Q: What does r²SCAN+D3(BJ) give for Pb2TiRuO6 [Pm] (remark: doubtful: the cell and its end members may not have kept one structure)?
A: The energy relative to the composition-weighted average of PbRuO3 and PbTiO3 in their P21/m forms is 30.92 meV atom⁻¹.